compound, system, method, remark, quadrupole coupling C_Q of ¹⁷O [MHz], field-gradient asymmetry η
underdense amorphous InGaZnO4 of density 4.75 g/cm³, "O atom (bonded to 1 In and 2 Ga; 3.05 Å from the defect) at interstitial H (charge -1; as H on metal; nearest metals Ga at 1.6 Å, In at 2.3 Å, Zn at 2.7 Å, Ga at 3.0 Å and Ga at 3.0 Å)", r²SCAN, such values missed their lab check; a learned potential made the glass; usually not the lowest form at this charge; includes a lasting rearrangement of the glass, 5.24, 0.65